| Formula | Symmetry | Functional | Energy of formation [eV per atom] |
|---|---|---|---|
| NbRuGe | P-6m2, No. 187 | PBEsol | -0.43 |